Calculated properties

According to DFT (PBEsol), the (001) face of MoFe4 (I4/mmm, No. 139) (film thickness 14.5 Å) has a vacuum work function of 3.9 eV. According to MEAM (force field), the (111) face of AuCu3-type YPd3 (film thickness 9.4 Å) has a specific surface energy of 2.4 J m-2.